When a Ga atom (bonded to 4 O; 3.41 Å from the defect) at an O vacancy holding one H (charge +1; as H on metal; the missing O was bonded to 1 In and 2 Zn; nearest metals Zn at 1.9 Å, Zn at 1.9 Å, In at 2.8 Å, Ga at 3.2 Å and Ga at 3.4 Å) in amorphous In-Ga-Zn oxide (In:Ga:Zn = 1:1:2) is calculated with DFT (r2SCAN) (remark: not checked against measurements; a learned potential made the glass; without the cell's charged background, about 0.2 eV higher per unit of positive charge; with the core hole its sign may differ), the initial-state Ga 1s binding-energy shift (relative to its element's mean in the defect-free film) is 0.03 eV and the initial-state Ga 1s binding-energy shift (relative to the same atom without the defect) is 0.04 eV.

When the pre-reaction complex of the gas-phase ligand exchange BHBr2 + AlH3 → BH2Br + AlH2Br (singlet) is calculated with PW6B95-D3(BJ)//ωB97X-D3(BJ) (remark: not checked against measurements), the enthalpy at 298 K relative to the separated reactants is -99.4 kJ/mol.

When nitrogen vacancy near the Si3N4/GaN(1-100) interface (4.4 Å into the GaN from interface 2, at a site bonded to 4 Ga) is calculated with TASK (remark: one site in one model; the same calculation in HSE06 missed its lab check), the effective correlation energy U (charge 0) is 0.06 eV.

When Bi at the Σ9 (111)/(-1-15)[1-10] asymmetric tilt grain boundary in fcc Cu (one solute atom per 1.00 nm²) is calculated with DFT (r2SCAN) (remark: only its sign was checked against measurements), the Rice-Wang change in the work of separation per solute atom (negative if embrittling) (solute left where the cleavage finds it) is -1.75 eV and the change in the work of separation per area (solute left where the cleavage finds it) is -0.28 J/m².

We ran hybrid DFT (HSE06) on an N atom (bonded to 1 H at 1.03 Å and 3 Si at 1.83 to 1.90 Å; bonded to the added H; 0.8 Å into the 4H-SiC from the interface) at interstitial H (charge +1; at the interface) in a stack of nitrided SiO2 on 4H-SiC(11-20) (remark: one small model of the interface) and found that its intrinsic-atomic-orbital (IAO) charge of N (ground state) is -0.89 e.

We ran BEEF-vdW on rev-vdW-DF2 geometries on an ordered monolayer of the sulfonic acid C4H10O3S (R-SO3H → RSO3* + H*, R = butyl, H* on a surface anion) on pristine (100) face of MgO (3.25 molecules per nm², 2 per cell) (remark: not checked against measurements) and found that its reaction energy per molecule (from the uncoated surface and the gas, negative if favourable) is -1.97 eV.

When the prereactive complex in the gas-phase abstraction reaction of Nb(CH3O)5 with NH2 forming Nb(CH3O)4(HCHO) and NH3 (doublet) is calculated with PBE0-D3(BJ)//ωB97X-D3(BJ) (remark: not checked against measurements), the enthalpy at 298 K relative to the separated reactants is -46.1 kJ/mol.

We ran r2SCAN+rVV10 on the band of the symmetric Ge-H stretch of GeH2 bonded to Ge and Si (one mode per cell) at the reacting site after the step Ge2H6(g) → Ge2H5* + H* (at neighbouring atoms of two dimers in one row (bare Si and bare Si)) on clean Si(001)-2×1 (2.4 nm² cell) (remark: not checked against measurements; the product may have lower forms) and found that its infrared intensity (per cell, field normal to the surface) is 25 km/mol.

When La on Ca's site next to O on F's site in CaF2 (space group Fm-3m) (charge 0, C3v symmetry, local vibrational mode: the only one, mainly a stretch of La-O) is calculated with DFT (r2SCAN), the isotope shift of the harmonic wavenumber (¹⁸O in place of ¹⁶O at the defect's O) is -23.8 cm-1.

We ran ωB97X-D3(BJ) on the homogeneous gas-phase protolytic reaction between GeCl2(OCH3)2 and CH3OH producing GeCl(OCH3)3 and HCl and found that its reaction entropy at 298 K and 1 bar is -16.4 J/(mol K) and its zero-point contribution to the reaction enthalpy is -9.8 kJ/mol.

We ran r2SCAN+rVV10 on one O2 molecule on free-standing monolayer h-BN with a four-atom hole (one N and its three neighbours) whose 6 rim atoms each carry one H (at the transition state for passing through) and found that its harmonic wavenumber of the guest with the sheet held still (highest mode) is 1509 cm-1, its harmonic wavenumber of the guest with the sheet held still (2nd highest mode) is 281 cm-1, its harmonic wavenumber of the guest with the sheet held still (3rd highest mode) is 276 cm-1, its harmonic wavenumber of the guest with the sheet held still (4th highest mode) is 159 cm-1 and its harmonic wavenumber of the guest with the sheet held still (5th highest mode) is 144 cm-1.

We ran transition-state theory on RPBE with PBEsol's prefactor on a single Zn adatom on Zr(0001) (remark: the same calculation in r2SCAN+rVV10 missed its lab check on barriers; the program warned about an electronic state; the slab's magnetism may be an artefact; only a scale, as the barrier is under 3 kT) and found that its rate per path of hopping in the easiest direction (250 °C) is 1.4e+11 s⁻¹ and its rate per path of hopping in the easiest direction (400 °C) is 2.6e+11 s⁻¹.

When an O atom (bonded to 3 In and 1 Zn; 3.18 Å from the defect) at an O vacancy holding one H (charge +1; as H on metal; the missing O was bonded to 3 In; nearest metals In at 2.1 Å, In at 2.3 Å, In at 2.5 Å, Zn at 3.4 Å and In at 3.5 Å) in amorphous indium gallium zinc oxide with an atomic ratio of In:Ga:Zn = 5:1:6 is calculated with LAK on r2SCAN geometries (remark: such values missed their lab check; a learned potential made the glass), the quadrupole coupling C_Q of ¹⁷O is 3.06 MHz.

We ran DD-r2SCAN on gallium-site vanadium in β-gallia (space group C2/m, No. 12) (on the Ga site with 4 O neighbours at a mean 1.84 Å, net spin 0 μB at charge +2 and 1 μB at charge +1, in a metastable form at charge +1) (remark: the host also self-traps holes; such barriers missed their lab check, and real ones can be far lower) and found that its classical capture barrier from the configuration-coordinate curves (hole capture at charge +1) is 0.20 eV and its Marcus capture barrier (hole capture at charge +1) is 0.17 eV.

We ran r2SCAN-D4/SMD//B3LYP-D4 on the aqueous cleavage of the Si-O bond of Si(OH)2-O in the ring Si(OH)2O(SiH2O)3 (a cluster model of SiO2) by HF with HCl (3 further explicit waters, etchant at 1 mol/L, its parts already together, associative path) (remark: this method missed its lab check; in ωB97M-V/SMD it lies below a neighboring minimum, so is no barrier from that side) and found that its Gibbs energy of the third transition state relative to the separated reactants (H transfer, 25 °C) is 42.7 kJ/mol and its Gibbs energy of the fourth transition state relative to the separated reactants (Si-O breaks, 25 °C) is 45.0 kJ/mol.

When the fluorine-yttrium pair (F(O)–Y(Hf)) in monoclinic hafnium dioxide (space group P2_1/c, No. 14) (charge -1, spin 1/2, on the O site with 3 Hf at a mean 2.08 Å, about C1 symmetry, nucleus: Hf with 7 O at 2.07 to 2.25 Å, 3.19 Å from the atom with the most spin) is calculated with r2SCAN on HSE06 geometries (remark: hardly checked against measurements for such a metal; the orbital term is left out, and may be large; the isotropic part lacks core polarization), the isotropic ¹⁷⁷Hf hyperfine coupling a is -25.3 MHz and the axial ¹⁷⁷Hf hyperfine coupling b (A∥ = a + 2b) is 5.20 MHz.